| formula | symmetry | system | method | result |
|---|---|---|---|---|
| Sn2Cd2SbAs3 | C2 | H interstitial | r2SCAN+rVV10, against HSE06's band edges | formation energy of H_i⁺ at the VBM 1.04 eV |
| In2Ag2Se3S | C2 | H interstitial | r2SCAN+rVV10, against HSE06's band edges | formation energy of H_i⁺ at the VBM 0.52 eV |
| ordered Hg0.75Zn0.25S | P-43m | H interstitial | r2SCAN+rVV10, against HSE06's band edges | formation energy of H_i⁺ at the VBM 0.12 eV |
| Rb3ReN3 | P21/c | interstitial H | the study of a defect (r2SCAN, against HSE06's band edges) | formation energy of H_i⁺ at the VBM 0.13 eV; defect formation energy for a midgap Fermi level, minimized over the allowed atomic chemical potentials 1.16 eV |
| CdHg2Te2Se | Cmc2_1 | H interstitial | r2SCAN+rVV10, against HSE06's band edges | formation energy of H_i⁺ at the VBM 0.89 eV |
| FeSi-type ruthenium monosilicide | - | H interstitial | r2SCAN, against HSE06's band edges | formation energy of H_i⁺ at the VBM 1.11 eV |
| MgHg3Se4 | P-43m | interstitial H | r2SCAN+rVV10, against HSE06's band edges | formation energy of H_i⁺ at the VBM 0.43 eV |